First-principles data

compound; symmetry; functional; conduction-band effective mass [mₑ]
KB2SbO6; R-3; DFT (LDA); 0.83